r2SCAN+U+rVV10 run on BaMnIn2I6 (R3) finished: shortest Mn–I distance = 2.90 Å, shortest Ba–I distance = 3.38 Å, shortest In–I distance = 3.42 Å
r2SCAN run on Hf2ZnN (P6_3/mmc) finished: shortest Hf–N distance = 2.23 Å, shortest Hf–Zn distance = 2.90 Å
r2SCAN run on Fe3GaC (R-3m) finished: shortest Fe–C distance = 1.92 Å, shortest Fe–Ga distance = 2.65 Å
r2SCAN run on Sc2Ir6B (Fm-3m) finished: shortest Ir–B distance = 2.07 Å, shortest Sc–Ir distance = 2.83 Å
r2SCAN run on ZrTi4Mn5 (P4/mmm) finished: shortest Ti–Mn distance = 2.60 Å, shortest Zr–Mn distance = 2.95 Å
r2SCAN run on Mg6Rh5Zn (Immm) finished: shortest Mg–Rh distance = 2.63 Å, shortest Mg–Zn distance = 2.76 Å
r2SCAN run on RaSrBiCmO6 (P-1) finished: shortest Bi–O distance = 2.11 Å, Cm–O nearest-neighbor distance = 2.27 Å, shortest Sr–O distance = 2.58 Å, shortest Ra–O distance = 2.81 Å
r2SCAN run on Sc3NiCu2Zn3 (P-62m) finished: shortest Ni–Zn distance = 2.47 Å, shortest Cu–Zn distance = 2.58 Å, shortest Sc–Ni distance = 2.70 Å
r2SCAN run on CrRuRh6 (P4/mmm) finished: closest Rh–Rh contact distance = 2.66 Å, shortest Ru–Rh distance = 2.67 Å, shortest Cr–Rh distance = 2.68 Å
r2SCAN run on Fe2Pd9Te (P4/mmm) finished: shortest Fe–Pd distance = 2.71 Å, closest Pd–Pd contact distance = 2.71 Å, shortest Pd–Te distance = 2.77 Å
r2SCAN run on Ca2PdGa6 (C2/m) finished: shortest Pd–Ga distance = 2.56 Å, closest Ga–Ga contact distance = 2.62 Å, shortest Ca–Ga distance = 3.05 Å
r2SCAN run on Sc6As3Se2S (C2/m) finished: shortest Sc–As distance = 2.66 Å, shortest Sc–S distance = 2.69 Å, shortest Sc–Se distance = 2.77 Å
r2SCAN run on CuAu8Al2 (P-1) finished: shortest Au–Al distance = 2.56 Å, shortest Cu–Au distance = 2.71 Å
r2SCAN+U run on Mn2P4O13 (P2_1/c) finished: shortest P–O distance = 1.48 Å, shortest Mn–O distance = 1.87 Å
r2SCAN+rVV10 run on La4GeBiS2 (P2/m) finished: shortest La–S distance = 3.00 Å, shortest La–Ge distance = 3.07 Å, shortest La–Bi distance = 3.18 Å
r2SCAN run on Pd6CuAg2 (Fmmm) finished: shortest Cu–Ag distance = 2.72 Å, closest Pd–Pd contact distance = 2.73 Å